[r2SCAN+rVV10] ZrTi2V2N5 (I4/mmm), (110) surface, 4.2 Å slab: density of states within about 0.2 eV of the Fermi level = 0.732 states/eV per atom
[DFT-PBEsol] In4Ga2PAs5 (Pmm2), neutral In vacancy (site 1 of 4), 24-atom cell, from the pure elements: formation energy = 3.30 eV
[DFT (r2SCAN)] YCuP (P-6m2), (11-20) surface, 5.8 Å film: density of states within about 0.2 eV of the Fermi level = 0.430 states/eV per atom
[hybrid DFT (HSE06)] Bi2SO6 (C2/c), (001) surface, 3.9 Å slab: theoretical smallest direct gap = 5.167 eV
[DD-RSH-CAM] In2GaAl3As6 (P3m1), point defect v_As^× (site 2 of 6), cell size N_atoms = 36: theoretical widest gap near the Fermi level = 0.324 eV, theoretical gap between filled and empty levels = 0.000 eV, largest spin moment on one atom = 0.082 μB
[DFT (r2SCAN)] Sc4Au3Ge (R-3m): formation energy = -0.85 eV per atom
[hybrid DFT (HSE06)] Sr2Ni2SnSi3 (Cm) (remark: doubtful: it includes the strain energy of another functional's geometry): formation energy = -0.47 eV per atom
[hybrid DFT (HSE06)] CuAl7 (P4/mmm), point defect v_Al^× (site 1 of 4), cell size N_atoms = 32: density of states within about 0.4 eV of the Fermi level = 0.331 states/eV per atom